Crystal, Symmetry, Method, Result
Nowotny chimney-ladder Mn15Si26, -, optB86b-vdW, energy of formation -0.42 eV/atom
cubic Sc2ZnS4, #227, revPBE+D3, volume 19.9 Å³/atom